DFT results

| formula | symmetry | system | theory | remark | result |
|---|---|---|---|---|---|
| 180° DW on (010) in o-HfO2 (Pca21) | - | with the tetragonal pattern reversed and the polar layers in register, which is locally Pbca, at -3% biaxial strain across the polar axis | r²SCAN+rVV10 | - | mean bond length of Hf (inside a domain) 2.117 Å; mean bond length of Hf (at the wall) 2.116 Å; mean bond length of Hf (at the moving wall's transition state) 2.104 Å |
| clean W(110) | - | S atom (in CH3O2S; bonded to 2 O and C, and to W of the surface) of reacted MeSO3H (split into CH3O2S (on W) and OH (on W)), coverage 0.88 per nm² | r²SCAN ΔSCF on r²SCAN+rVV10 geometries | not checked against measurements; other products may be lower | core-level S 2p3/2 binding-energy shift (relative to S bonded to 3 O and C in gaseous MeSO3H, after adding the adsorbate-free surface's work function) -3.50 eV; initial-state part of the S 2p3/2 shift (relative to S bonded to 3 O and C in gaseous MeSO3H, after adding the adsorbate-free surface's work function) -0.11 eV; final-state (screening) part of the S 2p3/2 shift (relative to S bonded to 3 O and C in gaseous MeSO3H, after adding the adsorbate-free surface's work function) -3.39 eV |
| O-site vacancy in an amorphous InGaZnO4 model cooled at 270 K/ps | - | 168-atom sample no. 2 | HSE06 + transition-state theory with r²SCAN prefactors | a learned potential made the glass; not checked against measurements; corrected for the glass's own relaxation | log10 of the defect's diffusivity in cm²/s (at 100 °C, Fermi level at the conduction band minimum, with trapping at charge 0) -20.6; log10 of the defect's diffusivity in cm²/s (at 200 °C, Fermi level at the conduction band minimum, with trapping at charge 0) -15.9; log10 of the defect's diffusivity in cm²/s (at 300 °C, Fermi level at the conduction band minimum, with trapping at charge 0) -13.0; log10 of the defect's diffusivity in cm²/s (at 400 °C, Fermi level at the conduction band minimum, with trapping at charge 0) -11.1 |
| a free-standing (010) film of 6 cation layers cut from monoclinic (P21/c) Hf0.5Zr0.5O2 | - | Hf and Zr in alternate planes, bare | r²SCAN+rVV10 | not checked against measurements | surface stress along the cell's 5.11 Å edge (positive if tensile) 0.84 N/m; surface stress perpendicular to the cell's 5.11 Å edge (positive if tensile) 4.82 N/m; magnitude of the shear surface stress along the cell's 5.11 Å edge 0.38 N/m |
| the gas-phase dissociative ionization e⁻ + WF2Cl → WFCl⁺ + F + 2 e⁻ | - | - | B2GP-PLYP-D3(BJ)//ωB97X-D3(BJ) | not checked against measurements | thermochemical threshold energy at 0 K 13.75 eV |
| an isolated pair of neutral F and Zr atoms | - | lowest electronic state found, spin-unrestricted | scalar-relativistic r²SCAN | - | expectation value of S² (0.15 Å apart) 0.75; expectation value of S² (0.2 Å apart) 0.75; expectation value of S² (0.25 Å apart) 0.75; expectation value of S² (0.3 Å apart) 0.75; expectation value of S² (0.35 Å apart) 0.75; expectation value of S² (0.4 Å apart) 0.75 |
| vacancy-compensated Y-doped Pca2₁ ZrO2, Y on 6.25% of cation sites and vacancies on 1.56% of O sites | - | clamped to the polar phase's (111) plane at -2% biaxial strain, in its own lowest orientation, one quasi-random Zr30Y2O63 cell | r²SCAN+rVV10 | not checked against measurements | calculated band gap (counting any defect levels) 3.70 eV |
| 3C-SiC (F-43m) with Te on 3.7% of the Si sites (1.8×10²¹ cm⁻³) | - | periodic array of neutral dopants, at the undoped r2SCAN lattice, site symmetry -43m, no spin-orbit coupling | r2SCAN | not checked against measurements; another form is close in energy, and other methods may prefer it | Fermi level above the conduction band edge (undoped host with as many electrons in rigid bands) 1.056 eV; density of states at the Fermi level (undoped host with as many electrons in rigid bands) 6.1e+21 per eV per cm³ |
| the reaction Ru(Me-amd)2(CO)* → Ru(Me-amd)2* + CO* on Al-terminated RuAl(100) | - | Me-amd: N,N'-dimethylacetamidinate | rev-vdW-DF2 | - | Ru-C distance in the transition state (breaking bond) 3.31 Å; magnitude of the transition state's imaginary frequency (rigid slab) 67 cm-1; net Bader charge on the adsorbate in the transition state -3.30 e; zero-point correction to the forward barrier -0.10 eV |
| gas-phase ion-pair formation e⁻ + TaCl2(NMe2) → TaCl2⁻ + NMe2⁺ + e⁻ | - | - | ωB97M-V//ωB97X-D3(BJ) | not checked against measurements; a ground state's spin is unsure; spin-contaminated; the ion is taken intact, though it has a lower isomer | thermochemical threshold energy at 0 K 11.22 eV |
| beta-trisilicon tetranitride | - | silicon interstitial (Si_i), charge +3, spin 1/2, about Cs symmetry, nucleus: Si with 3 N at 1.74 to 1.93 Å and 1 Si at 2.46 Å, part of the defect and with the most spin | r²SCAN on HSE06 geometries | - | net spin on the atom (in its Voronoi cell) 0.567 electrons |
| amorphous mixed oxide of indium, gallium and zinc in the atomic proportions 10:1:1 | - | Zn atom (bonded to 4 O at 1.87 to 2.20 Å), defect-free, quenched sample 1 | r²SCAN with semicore states | such values missed their lab check; a learned potential made the glass | quadrupole coupling C_Q of ⁶⁷Zn 48.2 MHz |
| amorphous mixed oxide of indium, gallium and zinc in the atomic proportions 2:1:3 | - | O atom (bonded to 1 In, 2 Ga and 1 Zn; to 2 In, 1 Ga and 1 Zn without the defect; 3.31 Å from the defect) at interstitial H (charge -1; as a hydroxyl; nearest metals Zn at 2.4 Å, Ga at 2.5 Å, In at 2.7 Å, In at 2.7 Å and In at 2.7 Å) | LAK on r²SCAN geometries | such values missed their lab check; a learned potential made the glass; metals trap two of the electrons, and in HSE06 such forms are almost never as stable as charge +1; includes a lasting rearrangement of the glass | quadrupole coupling C_Q of ¹⁷O 4.08 MHz |
| silicon(IV) oxide | P3121, no. 152 | α-quartz structure, in biaxial tension in (11-20), equal strains in the plane, free along its normal | r2SCAN | - | distance between the Si-O neighbours that the load stretches most (at 14% biaxial strain) 1.687 Å; distance between the Si-O neighbours that the load stretches most (at 16% biaxial strain) 1.705 Å; distance between the Si-O neighbours that the load stretches most (at 18% biaxial strain) 1.725 Å; distance between the Si-O neighbours that the load stretches most (at 20% biaxial strain) 1.747 Å; distance between the Si-O neighbours that the load stretches most (at 22% biaxial strain) 1.769 Å; distance between the Si-O neighbours that the load stretches most (at 24% biaxial strain) 1.794 Å |
| polar orthorhombic (Pca21) HfO2 with Zr on 75% of the cation sites | - | stress-free, one quasi-random Zr24Hf8O64 cell, single domain, axis 1 the long one and 3 along the polarization as counted from fluorite | HSE06 | not checked against measurements | elastic constant C11 363 GPa; elastic constant C22 410 GPa; elastic constant C33 402 GPa; elastic constant C23 132 GPa; elastic constant C13 103 GPa; elastic constant C12 139 GPa |
| amorphous mixed oxide of indium, gallium and zinc in the atomic proportions 1:1:2 | - | Zn atom (bonded to 4 O; 3.21 Å from the defect) at an O vacancy holding one H (charge +1; as H on metal; the missing O was bonded to 2 Ga and 1 Zn; nearest metals Ga at 1.7 Å, Ga at 1.9 Å, Zn at 2.0 Å, In at 3.2 Å and Zn at 3.4 Å) | r2SCAN | not checked against measurements; a learned potential made the glass; without the cell's charged background, about 0.2 eV higher per unit of positive charge; with the core hole its sign may differ | initial-state Zn 1s binding-energy shift (relative to its element's mean in the defect-free film) 0.17 eV; initial-state Zn 1s binding-energy shift (relative to the same atom without the defect) 0.18 eV |